## interstitial oxygen near the interface between amorphous HfO2 and the underlying amorphous SiO2, 6.0 Å inside a-HfO2 from interface 1, coordinated by 2 O (q = +2) or 3 Hf (q = -2)
DFT-HSE06 results
remark: one site in one model; shallow levels aren't counted; includes a wider rearrangement of the stack; the defect moves or rebonds away from this site; its depth differs with its charge
stable charge with the Fermi level at the VBM of amorphous HfO2: 2 e
stable charge with the Fermi level at the CBM of amorphous HfO2: -2 e

## oxygen vacancy near the a-HfO2/a-Al2O3 interface, z = 1.9 Å into a-Al2O3 (z = 0 at interface 1), bonding neighbors: 3 Al
DFT-HSE06 results
remark: one site in one model; shallow levels aren't counted; a lower structure may be missing
stable charge with the Fermi level at the VBM of amorphous HfO2: 2 e
stable charge with the Fermi level at the CBM of amorphous HfO2: 0.00 e